Simulation summary

OFR2 gives TaCoIrAl5 (P2) (Pmm2 order) a DOS within ~0.4 eV of EF of 0.479 states/eV per atom.

AM05 predicts that LiMgCoPb (F-43m) (on the lattice of LiMgPtPb) has a DOS within ~0.2 eV of EF of 0.797 states/eV per atom, an average electron speed at the Fermi level of 3.821 10⁵ m/s, a spin polarization P close to the Fermi level of -36.19 % and a max. atomic spin moment ms of 0.623 Bohr magnetons.